Simulation summary

| crystal | space group | system | method | Pd solution enthalpy [eV] | solution enthalpy ΔH_sol of Pd at the solid solubility limit [eV] | lattice volume change per dissolved palladium atom [Å3] |
|---|---|---|---|---|---|---|
| Co7Fe3 | C2/m | single palladium impurity atom | r2SCAN meta-GGA | 0.22 | 0.30 | 4.0 |